Calculated properties

1. In6V10C (P-31m): r2SCAN shear modulus 49 GPa, Young's modulus 118 GPa
2. Mg2Ti3O8 (P63mc): r²SCAN+U bulk modulus 152 GPa
3. NbAl3Ba3Si2O14 (P321): r2SCAN lattice thermal conductivity in its best direction at 300 K by the Boltzmann equation in r2SCAN 4.45 W/(m K)
4. Cd2HgSe3 (Cc): G0W0@r²SCAN (with r²SCAN's spin-orbit coupling added) calculated least direct gap by G0W0 with spin-orbit coupling 0.78 eV, calculated excess of the least direct gap over the band gap by G0W0 with spin-orbit coupling 0.00 eV
5. (110)-oriented SbTe3 surface (P4/mmm): r²SCAN+rVV10 surface energy 0.28 J/m²
6. rhombohedral samarium oxide fluoride: r2SCAN highest vibration at Γ, without the longitudinal shift 473 cm⁻¹, strongest Raman line between 120 and 400 cm⁻¹ 190 cm⁻¹, scattering efficiency of the strongest Raman line between 120 and 400 cm⁻¹ 36.2 10⁻⁹ per cm and steradian, share of the strongest Raman line between 120 and 400 cm⁻¹ in the spectrum's area 13 %, scattering efficiency of all the Raman lines between 120 and 400 cm⁻¹, longitudinal ones aside 58.5 10⁻⁹ per cm and steradian
7. BaSr2P2O8 (R3m): r2SCAN bulk modulus 86 GPa
8. SnCdAg2Se2S2 (C2): r2SCAN shear modulus 13 GPa, Young's modulus 36 GPa
9. Hf3SrN4 (R-3m): r2SCAN magnetic moment 0.00 μB per atom
10. Nb4KO4F2 (P4/mmm): r2SCAN root-mean-square Fermi velocity 5.47 10⁵ m/s
11. Ag2SiSe3 (Cc): a model fitted to full electron-phonon transport (PBEsol, on bands fitted to HSE06's, with spin-orbit coupling) best power factor with electrons, as a mean over directions, by a model fitted to full matrix elements 7.3 μW/(cm K²)
12. (113)-oriented CuHfGeAs surface (P4/nmm): r2SCAN surface energy 1.36 J/m²
13. Ba3O2Cl (P-3m1): r²SCAN with the coupling to phonons Sommerfeld coefficient γ in r2SCAN 6.25 mJ/(mol K²)
14. MoBiO4 (Pna21): HSE06 volume 13.8 Å³ per atom
15. Hf4InN3 (P63/mmc): r2SCAN volume 14.1 Å³ per atom
16. Sc4YO (Cmcm): r²SCAN with the coupling to phonons Sommerfeld coefficient γ in r2SCAN, with any correction for spin-orbit coupling 17.31 mJ/(mol K²)
17. Ag2Cu3 (I4/mmm): r2SCAN density 9.78 g/cm³, energy above competing phases 69 meV/atom, cohesive energy 3.42 eV/atom, states at Fermi level 0.28 per eV per atom
18. double perovskite UNiSr2O6: Boltzmann equation in r²SCAN+U (remark: without scattering by spins) ratio of the best direction's lattice thermal conductivity to the worst's at 300 K by the Boltzmann equation in r2SCAN+U 1.13, lattice thermal conductivity in its worst direction at 300 K by the Boltzmann equation in r2SCAN+U 3.02 W/(m K), mean lattice thermal conductivity at 300 K by the Boltzmann equation in r2SCAN+U 3.22 W/(m K)
19. Mn2FeWO6 (P1): r²SCAN+U volume 11.3 Å³ per atom
20. LaMoO3 (Pnma): Boltzmann equation in r²SCAN+U share of the lattice thermal conductivity that is tunnelling between modes at 300 K by the Boltzmann equation in r2SCAN+U 7.16 %, mean width of the phonons, as a share of their frequency, in r2SCAN+U at 300 K 2.2 %
21. (110)-oriented defect chalcopyrite cadmium aluminum sulfide surface: r²SCAN+rVV10 surface energy 0.85 J/m²
22. Th3OsPt2 (Pnma), (203) surface: r2SCAN work function 3.47 eV
23. Pb3TlSe4 (Cmmm): r²SCAN+rVV10, from the Fermi surface mean plasma frequency 2.98 eV
24. Ga4GeAs2Te (I-42m): r²SCAN+rVV10 lattice thermal conductivity in its best direction at 300 K by the Boltzmann equation in r2SCAN 17.42 W/(m K)
25. zinc-blende ZnS: r²SCAN+rVV10 change of the mean refractive index with pressure 0.53 10⁻³ per GPa, largest stress-optic coefficient 18.82 per TPa, largest acousto-optic figure of merit for longitudinal sound 2.01 10⁻¹⁵ s³/kg, largest Brillouin figure n⁷p²/ρv 76.0 10⁻⁹ m² s/kg
26. MgNiGe (Pnma): r²SCAN, from the optical spectrum plasma energy of the free electrons 4.61 eV
27. CaIn2N2 (R-3m): AMSET without the carriers' screening of phonons (r²SCAN's bands fitted to HSE06's, with spin-orbit coupling) share of polar phonons in the pure crystal's scattering of holes at 300 K 78 %, ratio of the best axis's peak power factor with holes at 300 K by AMSET to the worst axis's at that doping 12.6, peak power factor with holes at 300 K by AMSET along the best axis 38.9 μW/(cm K²), conductivity with 10¹⁹ holes per cm³ at 300 K by AMSET 134 S/cm, mobility with 10¹⁹ holes per cm³ at 300 K by AMSET 84 cm²/(V s)
28. MgTi3N4 (Cmmm): r2SCAN ratio of the second-greatest to the greatest of the three principal plasma energies 1, share of sunlight that a flat surface absorbs 49 %, transmittance of daylight through a film 10 nm thick 68 %, plasmonic quality −ε1/ε2 at 633 nm 0.00, reflectance at 633 nm 17 %, contrast of the reflectance between polarisations at 633 nm 10 points
29. LiAlSe2 (Pna21): an optimally tuned hybrid (PBE-based, with a spin-orbit correction) calculated excess of the least direct gap over the band gap, by the optimally tuned hybrid 0.00 eV
30. Al2Y5Te2 (Cmce): r2SCAN volume 27.4 Å³ per atom
31. In2Mg2TeS4 (P-3m1): r²SCAN+rVV10 free path beyond which half of the heat is carried at 300 K by the Boltzmann equation in r2SCAN 45.1 nm, share of the heat-carrying phonons' scattering that is by four-phonon collisions at 300 K by the Boltzmann equation in r2SCAN 8.8 %
32. CaY2BeO5 (Pna21): a fit to the RPA's screening (on r²SCAN's bands) inverse range of the screening 1.48 Å⁻¹